First-principles data

first transition state of silicon wet etching by HF, modelled as aqueous cleavage of the Si-Si bond of the cluster SiH2(SiH3)-SiH3, 1 further explicit water, etchant at 1 mol/L, associative path; at this point: Si-F forms and H transfer; ωB97M-V/SMD//B3LYP-D4; Si-Si Wiberg bond order (bond to the leaving group) 0.96; intrinsic atomic orbital charge on the central Si 0.44 e; intrinsic atomic orbital charge on the leaving Si 0.37 e; Si-F Wiberg bond order (forming bond) 0.27
second transition state for aqueous OH⁻ cleaving the Si-Si bond of the Si model cluster Si(OH)3-SiF3, 3 further explicit waters, etchant at 1 mol/L, associative path; at this point: Si-Si breaks; ωB97M-V/SMD//B3LYP-D4; Si-Si Wiberg bond order (bond to the leaving group) 0.40; intrinsic atomic orbital charge on the central Si 1.75 e; intrinsic atomic orbital charge on the leaving Si 1.19 e
intermediate in the aqueous oxidation of the Si-Si bond of SiF3-Si(SiH3)2GeH3 (a cluster model of SiGe) by HO2⁻, 3 further explicit waters, etchant at 1 mol/L, multistep oxidation; at this point: adduct; ωB97M-V/SMD//B3LYP-D4; Si-Si Wiberg bond order (bond to the leaving group) 0.82; intrinsic atomic orbital charge on the central Si 1.70 e; intrinsic atomic orbital charge on the leaving Si -0.23 e; Si-O Wiberg bond order (new bond) 0.55
intermediate in the aqueous oxidation of the Si-Si bond of SiH2-Si on an edge of a ten-atom cage cut from silicon and capped with H, as on a (100) face (a cluster model of silicon) by peracetic acid with HF, 3 further explicit waters, etchant at 1 mol/L, its parts already together, multistep oxidation; at this point: adduct; ωB97M-V/SMD//B3LYP-D4; Si-Si Wiberg bond order (bond to the leaving group) 0.91; intrinsic atomic orbital charge on the central Si 0.52 e; intrinsic atomic orbital charge on the leaving Si 0.00 e; Si-O Wiberg bond order (new bond) 0.34
first intermediate in the aqueous oxidation of the Si-Si bond of SiF3-SiH2OH (a cluster model of silicon) by H2O2, 3 further explicit waters, etchant at 1 mol/L, multistep oxidation; at this point: adduct; ωB97M-V/SMD//B3LYP-D4; Si-Si Wiberg bond order (bond to the leaving group) 0.87; intrinsic atomic orbital charge on the central Si 1.60 e; intrinsic atomic orbital charge on the leaving Si 0.79 e; Si-O Wiberg bond order (new bond) 0.30
first intermediate in the aqueous cleavage of the Si-Si bond of Si(OH)F-Si on an edge of a ten-atom cage cut from silicon and capped with H, as on a (100) face (a cluster model of silicon) by acid hydrolysis with H3O⁺, 3 further explicit waters, etchant at 1 mol/L, associative path; at this point: adduct; ωB97M-V/SMD//B3LYP-D4; Si-Si Wiberg bond order (bond to the leaving group) 0.91; intrinsic atomic orbital charge on the central Si 1.14 e; intrinsic atomic orbital charge on the leaving Si -0.02 e
the second transition state in the aqueous cleavage of the Si-Si bond of SiH(SiH3)F-SiH3 (a cluster model of silicon) by water (helped by H3PO4), 3 further explicit waters, etchant at 1 mol/L, associative path; at this point: Si-Si breaks; ωB97M-V/SMD//B3LYP-D4; Si-Si Wiberg bond order (bond to the leaving group) 0.14; intrinsic atomic orbital charge on the central Si 1.22 e; intrinsic atomic orbital charge on the leaving Si -0.27 e
second transition state in the aqueous cleavage of the Si-Si bond of SiH2(OH)-SiH3 (a cluster model of silicon) by OH⁻ with N(CH3)4⁺, 3 further explicit waters, etchant at 1 mol/L, its parts already together, associative path; at this point: Si-Si breaks; ωB97M-V/SMD//B3LYP-D4; Si-Si Wiberg bond order (bond to the leaving group) 0.33; intrinsic atomic orbital charge on the central Si 1.26 e; intrinsic atomic orbital charge on the leaving Si -0.22 e
second transition state in the aqueous oxidation of the Si-Si bond of SiH(SiH3)F-SiH3 (a cluster model of silicon) by H2O2 with HF, 3 further explicit waters, etchant at 1 mol/L, its parts already together, multistep oxidation; at this point: 2 Si-O bonds form, Si-Si breaks and O-O breaks; ωB97M-V/SMD//B3LYP-D4; Si-Si Wiberg bond order (bond to the leaving group) 0.77; intrinsic atomic orbital charge on the central Si 0.86 e; intrinsic atomic orbital charge on the leaving Si 0.37 e; Si-O Wiberg bond order (forming bond) 0.05
first transition state in the aqueous cleavage of the Si-Si bond of SiHF2-SiH3 (a cluster model of silicon) by HF2⁻ with NH4⁺, 3 further explicit waters, etchant at 1 mol/L, its parts already together, associative path; at this point: Si-F forms; ωB97M-V/SMD//B3LYP-D4; Si-Si Wiberg bond order (bond to the leaving group) 0.95; intrinsic atomic orbital charge on the central Si 1.32 e; intrinsic atomic orbital charge on the leaving Si 0.33 e; Si-F Wiberg bond order (forming bond) 0.18
intermediate of HO2⁻-mediated oxidation of the Si–Si bond of Si(SiH3)(OH)2–SiH3, a cluster model of silicon, in water, 6 further explicit waters, etchant at 1 mol/L, multistep oxidation; at this point: adduct; ωB97M-V/SMD//B3LYP-D4; Si-Si Wiberg bond order (bond to the leaving group) 0.83; intrinsic atomic orbital charge on the central Si 1.19 e; intrinsic atomic orbital charge on the leaving Si 0.26 e
intermediate in the aqueous oxidation of the Si-Si bond of SiH(OSiH3)(SiH3)-SiH3 (a cluster model of silicon's native oxide) by peracetic acid with HF, 3 further explicit waters, etchant at 1 mol/L, its parts already together, multistep oxidation; at this point: adduct; ωB97M-V/SMD//B3LYP-D4; Si-Si Wiberg bond order (bond to the leaving group) 0.90; intrinsic atomic orbital charge on the central Si 0.77 e; intrinsic atomic orbital charge on the leaving Si 0.33 e
the first transition state in the aqueous cleavage of the Si-Si bond of SiH2(SiH3)-SiH3 (a cluster model of silicon) by F⁻, 6 further explicit waters, etchant at 1 mol/L, associative path; at this point: Si-F forms; ωB97M-V/SMD//B3LYP-D4; Si-Si Wiberg bond order (bond to the leaving group) 0.89; intrinsic atomic orbital charge on the central Si 0.38 e; intrinsic atomic orbital charge on the leaving Si 0.26 e; Si-F Wiberg bond order (forming bond) 0.17
third transition state in the aqueous cleavage of the Si-Si bond of SiH2(NH2)-SiH3 (a cluster model of silicon-rich nitride) by HF, 3 further explicit waters, etchant at 1 mol/L, associative path; at this point: Si-Si breaks; ωB97M-V/SMD//B3LYP-D4; Si-Si Wiberg bond order (bond to the leaving group) 0.21; intrinsic atomic orbital charge on the central Si 1.31 e; intrinsic atomic orbital charge on the leaving Si -0.25 e
intermediate in the aqueous oxidation of the Si-Si bond of SiF-Si at a corner of a ten-atom cage cut from silicon and capped with H, as on a (111) face (a cluster model of silicon) by H2O2 with HCl, 3 further explicit waters, etchant at 1 mol/L, its parts already together, multistep oxidation; at this point: adduct; ωB97M-V/SMD//B3LYP-D4; Si-Si Wiberg bond order (bond to the leaving group) 0.90; intrinsic atomic orbital charge on the central Si 0.78 e; intrinsic atomic orbital charge on the leaving Si 0.16 e; Si-O Wiberg bond order (new bond) 0.37
SiH(SiH3)2-SiH3 (Si cluster model), second transition state of Si-Si bond cleavage by HF in aqueous solution, 1 further explicit water, etchant at 1 mol/L, associative path; at this point: Si-Si breaks and H transfer; ωB97M-V/SMD//B3LYP-D4; Si-Si Wiberg bond order (bond to the leaving group) 0.40; intrinsic atomic orbital charge on the central Si 0.59 e; intrinsic atomic orbital charge on the leaving Si -0.10 e
intermediate in the aqueous cleavage of the Si-Si bond of SiHF2-SiH3 (a cluster model of silicon) by OH⁻ with N(CH3)4⁺, 3 further explicit waters, etchant at 1 mol/L, its parts already together, associative path; at this point: adduct; ωB97M-V/SMD//B3LYP-D4; Si-Si Wiberg bond order (bond to the leaving group) 0.90; intrinsic atomic orbital charge on the central Si 1.32 e; intrinsic atomic orbital charge on the leaving Si 0.26 e; Si-O Wiberg bond order (new bond) 0.67
first transition state in the aqueous cleavage of the Si-Si bond of SiH-Si under the dimer of a nine-atom cage cut from Si(100) and capped with H (a cluster model of silicon) by HF2⁻, 3 further explicit waters, etchant at 1 mol/L, associative path; at this point: Si-F forms and 2 H transfers; ωB97M-V/SMD//B3LYP-D4; Si-Si Wiberg bond order (bond to the leaving group) 0.76; intrinsic atomic orbital charge on the central Si 0.45 e; intrinsic atomic orbital charge on the leaving Si 0.03 e; Si-F Wiberg bond order (forming bond) 0.32